Calculated properties

bare TiN(100), reaction Ru(EtCp)(NC4H4) → C11H12NRu* + H* (by C-H scission, on the surface's metal atoms; Ru(EtCp)(NC4H4) = (ethylcyclopentadienyl)(pyrrolyl)ruthenium) at a full inhibitor layer of acetylacetone (enol) (bound by Hacac → C5H7O2* + ½ H2; 3.4 per nm²), 1.78 nm² cell / optB88-vdW//r2SCAN+rVV10 (remark: not checked against measurements; from a constrained structure, not a true saddle; its electronic state is in doubt) / activation barrier relative to the adsorbed state: 5.04 eV
amorphous HfO2 surface of 6.7 OH/nm² carrying the O-WF5* product of the WF6 step O-H* + WF6 → O-WF5* + HF, reaction WF5* + H2 → WHF4* + HF, slab cell with a surface area of 1.19 nm² / optB88-vdW//r2SCAN+rVV10 (remark: not checked against measurements; one patch of a glass that a learned potential made; the precursor's own reaction is doubtful) / activation barrier relative to the adsorbed state: 1.72 eV / TS energy relative to separated reactants: 1.58 eV / reaction energy from the separated reactants to the adsorbed products: 0.55 eV / net reaction energy with reactants and products at infinite separation: 0.93 eV / E_des of the gaseous product: 0.39 eV
(OH + H)/Si(100)-(2×1) (1 OH and 1 H per dimer, all OH on the same side of the row), reaction O-H* + Hf(MeCp)2Me(OMe) → O-Hf(MeCp)2Me* + MeOH (Hf(MeCp)2Me(OMe) = methoxo(methyl)bis(methylcyclopentadienyl)hafnium), slab cell with a surface area of 1.18 nm² / ωB97M-V//r2SCAN+rVV10 (remark: r2SCAN+rVV10 missed its lab check on barriers) / activation barrier relative to the adsorbed state: 0.50 eV / TS energy relative to separated reactants: -0.63 eV
α-cristobalite SiO2(101) with 4.9 NH2 per nm², reaction N-H* + RuCp2 → N-Ru(C5H5)* + CpH (RuCp2 = bis(cyclopentadienyl)ruthenium), 1.63 nm² cell / HSE06-D3(BJ)//r2SCAN+rVV10 (remark: r2SCAN+rVV10 missed its lab check on barriers; a higher saddle may lie on the way; the slab has a lower form; the surface is metastable, as it has a lower form) / activation barrier relative to the adsorbed state: 2.72 eV / TS energy relative to separated reactants: 1.87 eV
bare Ru(0001), reaction HfCl4 → HfCl4* (between the inhibitors) at a full inhibitor layer of ethanol (bound by EtOH → C2H5O* + ½ H2; 5.7 per nm²), 1.57 nm² cell / r2SCAN+rVV10 (remark: not checked against measurements; the inhibitors move aside, over an unknown barrier; the top may be a constrained point on the way into the layer) / activation barrier relative to the adsorbed state: 0.20 eV
bare W(110) surface, reaction C2H5S* + H2O → EtSH + OH* at a full inhibitor layer of ethanethiol (bound by EtSH → C2H5S* + ½ H2; 6.1 per nm²), slab cell with a surface area of 1.48 nm² / optB88-vdW//r2SCAN+rVV10 (remark: r2SCAN+rVV10 missed its lab check on layers' densities and losses) / activation barrier relative to the adsorbed state: 0.51 eV / TS energy relative to separated reactants: 0.38 eV / reaction energy from the separated reactants to the adsorbed products: 0.17 eV / net reaction energy with reactants and products at infinite separation: 1.43 eV / E_des of the gaseous product: 1.26 eV
β-Si3N4(0001) with mixed OH/NH termination (6.0 and 6.0 groups per nm², respectively), reaction O-H* + Ru(C6H6)(chd) → O-Ru(chd)(C6H6·H)* (Ru(C6H6)(chd) = (benzene)(1,3-cyclohexadiene)ruthenium), slab cell with a surface area of 1.50 nm² / rev-vdW-DF2//r2SCAN+rVV10 (remark: r2SCAN+rVV10 missed its lab check on barriers; a lower path may exist; the slab has a lower form) / activation barrier relative to the adsorbed state: 1.43 eV / TS energy relative to separated reactants: 0.81 eV